Simulation summary

compound & symmetry & case & theory & remark & result \\
\hline
zinc-blende SiGe & F-43m & Cr on Si's site, an ordered alloy, charge -1, spin 3/2, about C3v symmetry, nucleus: Si with 4 Ge at 2.37 to 2.41 Å, 3.87 Å from the atom with the most spin, mean of 3 alike & PBEsol on HSE06 geometries & may be spin-contaminated; the isotropic part lacks core polarization & isotropic hyperfine interaction with the ²⁹Si nucleus -5.63 MHz; axial spin-dipolar term b of the ²⁹Si A-tensor (A∥ = a$_{iso}$ + 2b) 0.20 MHz \\
gallium(III) arsenide & F$\bar{4}$3m & O substituting for As at the (110) antiphase boundary, after sliding sideways from the ideal structure, charge +1 & r²SCAN (VASP) & the charge may not stay on the guest & Bader charge of O at the site nearest the fault plane -1.2 e; distance from O on the site closest to the fault plane to its nearest Ga neighbor 1.949 Å; distance of the O atom from its nominal position when occupying the site nearest the fault plane 0.81 Å; Bader charge of O far from the fault -1.2 e; shortest O–Ga bond length far from the fault 2.015 Å; distance of the O atom from its ideal site in the bulk-like region far from the fault 0.47 Å \\